{"formula": "single Br-for-Ti substitution 4.2 Å under the Al-terminated (110) face of γ-phase TiAl", "case": "indices of the four-atom cell", "xc": "rev-vdW-DF2", "Br height above the topmost atoms of the clean surface [Å]": -4.15, "Δr(Br) relative to the lattice site [Å]": 0.00, "shortest Br–Ti distance [Å]": 2.60, "shortest Br–Al distance [Å]": 2.94, "Bader charge of the bromine atom [e]": -0.97, "largest host-lattice atomic displacement u_max [Å]": 0.21}
{"formula": "a-InZnO (In:Zn = 1:3)", "case": "O atom (bonded to 1 In and 3 Zn; 3.15 Å from the defect) at an O vacancy holding two H (charge 0; as two H on metals; the missing O was bonded to 1 In and 3 Zn; nearest metals Zn at 2.1 Å, Zn at 2.1 Å, Zn at 2.3 Å, In at 2.3 Å and Zn at 3.2 Å)", "xc": "r²SCAN", "remark": "such values missed their lab check; a learned potential made the glass", "electric quadrupole coupling constant C_Q of the O-17 nucleus [MHz]": 2.09, "η_Q": 0.15}
{"formula": "Sr-doped polar orthorhombic ZrO2 (Pca2₁) with Sr on 3.12% of cation sites and charge-compensating vacancies on 1.56% of O sites", "case": "stress-free, one quasi-random Zr31SrO63 cell", "xc": "HSE", "remark": "not checked against measurements", "⟨ε_∞⟩": 4.62}
{"formula": "the reaction SiHF2* → SiHF* + F* on Si-terminated NiSi2(111)", "xc": "rev-vdW-DF2", "F-Si separation at the saddle point for the dissociating bond [Å]": 1.80, "absolute value of the transition-state imaginary frequency, frozen slab [1/cm]": 112, "transition-state net Bader charge of the adsorbate [e]": -0.23, "ZPE correction to E_a,fwd [eV]": -0.03}
{"formula": "non-crystalline SiO2", "case": "one H2O molecule, at one cell's bottleneck, centred 1.96 Å from the nearest atom of the undisturbed glass, closest contact O to Si 2.01 Å", "xc": "PBE0-D3(BJ) on r²SCAN+rVV10 geometries", "remark": "the same calculation in r2SCAN+rVV10 missed its lab check on average over such films; a learned potential made the glass; what the saddle joins is unconfirmed; the barrier is only a lower bound for its path", "overall permeation barrier along the optimal minimum-energy path (MEP) through the glass, referenced to the isolated gas species [eV]": 0.21, "migration energy E_m (deepest site to the peak of the lowest-barrier path across the glass) [eV]": 0.60}
{"formula": "monoclinic HfO2(001)/amorphous SiO2 stack", "case": "Hf atom (bonded to 5 O at 2.05 to 2.23 Å and 1 Si at 2.75 Å; 2.0 Å from the defect's centre; 1.2 Å into the monoclinic HfO2 from the interface) at an O vacancy (charge -1; spin moment 1 μB; 0.5 Å into the monoclinic HfO2 from the interface) in a stack", "xc": "PBEsol ΔSCF on HSE06 geometries", "remark": "atoms' shifts narrowly missed their lab check; one small model of the interface; the frozen core made Hf's shifts 21% too large in test molecules", "initial-state component of the Hf 4f CLS vs. the mean line in the interior of pristine m-HfO2 [eV]": -0.69, "Hf 4f ΔBE, final-state part (ref. mean line inside defect-free m-HfO2) [eV]": -0.50}
{"formula": "gaseous Ti(OH)3⁺", "case": "singlet, cation of: trihydroxotitanium", "xc": "ωB97X-D3(BJ)", "Ti–O interatomic distance (central atom to ligand) [Å]": 1.730, "O–Ti–O interatomic angle [°]": 117}
{"formula": "InGaZnO4 quenched into the amorphous state at 270 K ps⁻¹", "case": "Ga atom (bonded to 4 O; 3.44 Å from the defect) at interstitial H (charge +1; as a hydroxyl; nearest metals Ga at 2.3 Å, Zn at 2.5 Å, Zn at 2.6 Å, Ga at 2.6 Å and Zn at 2.8 Å)", "xc": "r²SCAN", "remark": "such values missed their lab check; a learned potential made the glass; includes a lasting rearrangement of the glass", "gallium-71 quadrupolar coupling C_Q [MHz]": 10.5, "η_Q": 0.86}